Simulation summary

According to r2SCAN+rVV10, orthorhombic tungsten ditelluride has a volume per atom of 26.3 Å³/atom.